| Formula | Case | Functional | Remark | Log10 of the uptake rate on TiN(100) over that on Si3N4 (150 °C) | Log10 of the uptake rate on TiN(100) over that on Si3N4 (250 °C) | Log10 of the uptake rate on TiN(100) over that on Si3N4 (350 °C) |
|---|---|---|---|---|---|---|
| bare TiN(100) substrate compared with an amorphous Si3N4 substrate exposing 4.3 NH2 and 4.3 NH sites per nm² | initial uptake of bis(ethylcyclopentadienyl)ruthenium after the inhibitor HCOOH (100 Pa; a full layer wherever it stays), precursor pressure of 10 Pa | transition-state theory on r2SCAN+rVV10 (no better than guessing on published processes) | this method missed its lab check on sticking probabilities; first steps on ideal surfaces, not a film's selectivity; one patch of a glass that a learned potential made; the slab has a lower form; this approach missed its lab check on selectivity; uptake on TiN(100) may be too low | -13.7 | -11.1 | -9.3 |